Compound	Space group	System	Method	Remark	Result
InN (P63mc) with Se on 6.25% of the N sites (2.0×10²¹ cm⁻³)	-	periodic array of neutral dopants, at the undoped r2SCAN lattice, no spin-orbit coupling	TASK on r2SCAN geometries	the same calculation in HSE06 missed its lab check	computed change in the band gap (undoped host with as many electrons in jellium) -0.103 eV; rise of the absorption edge (undoped host with as many electrons in jellium) 2.265 eV; optical effective mass (undoped host with as many electrons in jellium) 0.525 m_e; unscreened plasma energy (undoped host with as many electrons in jellium) 2.29 eV
clean (10-10)-oriented GaN surface	-	Ru atom (in O4Ru; bonded to 4 O, and to N of the surface) of reacted RuO4 (split into O3Ru (on Ga and N) and O (on Ga)), surface coverage 1.01 nm⁻²	r2SCAN on r2SCAN+rVV10 geometries	other products may be lower; less sure, as electrons probably drifted into a level that the hole pulls down	Bader charge of Ru (with the core hole, counting its charge) 1.38 e; adsorbate's gain of Bader electrons with the core hole (which overstates the charge transfer) 0.86
melt-quenched amorphous InGaZnO4 (quench rate 3 K/ps)	-	12 O atoms (those within 4 Å of the defect) at interstitial H (charge -1; as H on metal; nearest metals Ga at 1.8 Å, In at 1.9 Å, Ga at 2.6 Å, In at 2.8 Å and Zn at 3.5 Å)	r2SCAN	not checked against measurements; a learned potential made the glass; usually not the lowest form at this charge; includes a lasting rearrangement of the glass; without the cell's charged background, about 0.2 eV higher per unit of positive charge	mean initial-state O 1s binding-energy shift (relative to the same atoms without the defect) -0.04 eV
fluorinated wurtzite ZnO(10-10), with 11.9 F per nm²	-	surface Zn atom (bonded to 2 O and F, and to Cl of the adsorbate; 1.2 Å below the adsorbate-free surface's top heavy atom) beside reacted SiH2Cl2 (split into ClFH2Si (with F from the slab, with no bond to the surface) and Cl (on Zn)), coverage 0.75 per nm²	r2SCAN ΔSCF on r2SCAN+rVV10 geometries	its lab check passed, but had no case like this; the surface is metastable, as it has a lower form; its calibration, in a metal, may not carry over; other products may be lower	core-level Zn 2p3/2 binding energy (from the vacuum level of the adsorbate-free surface, calibrated to one measured line) 1028.25 eV
TiAlN2	I41/amd	added Nb atom, an ordered alloy, having taken the site of one Al, which it pushed off	r2SCAN	-	Bader charge of Nb 1.66 e; magnetic moment of Nb 0 μB; relaxation volume 25.4 Å³; shortest Nb-N distance 2.12 Å
a-InGaO (In:Ga = 2:1)	-	O atom (bonded to 3 In and 1 Ga at 1.85 to 2.39 Å), quenched structure 7, no defects	r2SCAN	such values missed their lab check; a learned potential made the glass	quadrupole coupling C_Q of ¹⁷O 2.38 MHz; field-gradient asymmetry η 0.52
hydroxylated monoclinic HfO2(-111), with 2.3 terminal OH and 2.3 bridging OH per nm²	-	band of the bend of OH bonded to two Hf (the lower in wavenumber of 2 such; 2 modes per cell) at the reacting site after the step O-H* + MoOCl4 → O-MoOCl3* + HCl, 1.3 nm² cell	r2SCAN+rVV10	such values missed their lab check in r2SCAN+rVV10; other bonds also changed, which the equation doesn't show; the product may have lower forms; less sure, as it couples to atoms that were held	harmonic wavenumber of the band's lowest mode 681 cm-1; harmonic wavenumber of the band's highest mode 692 cm-1
θ-Al2O3	C2/m	vacancy of O next to a vacancy of O, charge -1, spin 1/2, on the O site with 3 Al at a mean 1.83 Å and the O site with 3 Al at a mean 1.79 Å, about C1 symmetry, nucleus: O with 4 Al at 1.84 to 2.00 Å, 4.42 Å from the atom with the most spin	r2SCAN on HSE06 geometries	in a test radical the isotropic part was over 25% off the all-electron value	isotropic ¹⁷O hyperfine coupling a -43.6 MHz; axial ¹⁷O hyperfine coupling b (A∥ = a + 2b) -3.42 MHz
isolated Au adatom at the A step of stepped Os(0001) (square microfacet)	-	-	r2SCAN+rVV10	-	distance to the nearest Os atom (at the step's foot) 2.73 Å; Bader charge (at the step's foot) -0.29 e; magnitude of its Hirshfeld spin moment (at the step's foot) 0.00 μB
hydroxylated α-cristobalite SiO2(101) (single silanols, 4.9 OH/nm²)	-	band of the skeletal bend at CH bonded to two C and Ir (mixed with the antisymmetric Ir-C stretch of CH bonded to two C and Ir; skeletal bend at Ir bonded to four C and O; the 4th highest in wavenumber of 4 such; one mode per cell) at the reacting site after the step O-H* + Ir(MeCp)(chd) → O-Ir(chd)* + MeCpH (chd = 1,3-cyclohexadiene), slab model with a cell area of 1.6 nm²	PBEsol	such values missed their lab check in r2SCAN+rVV10; the product may have lower forms	harmonic wavenumber 442 cm-1
diamond-cubic Ge	Fd-3m	Mn(Ge), at the measured lattice, charge -2, spin 5/2, about Td symmetry, nucleus: Ge with 4 Ge at 2.43 to 2.46 Å, 3.99 Å from the atom with the most spin, mean of 12 alike	HSE06	-	net spin on the atom (in its Voronoi cell) 0.012 electrons; net s spin on the atom (in its PAW sphere) 0.004 electrons; net p spin on the atom (in its PAW sphere) 0.004 electrons
clean Si(001)-2×1	-	band of the bend of H bonded to Si and Sn (the lower in wavenumber of 2 such; one mode per cell) at the reacting site after the step SnH4(g) → SnH3* + H* (at neighbouring atoms of two dimers in one row (bare Si and bare Ge)), 2.4 nm² cell	PBEsol	not checked against measurements; the product may have lower forms; less sure, as it couples to atoms that were held; rough, from few k-points	infrared intensity (per cell, summed over both in-plane directions) 1900 km/mol